Computed values

formula & system & method & surface energy σ [J m⁻²] \\
\hline
spinel MnO$_4$Rh$_2$ & (310) face & r²SCAN+U & 1.8 \\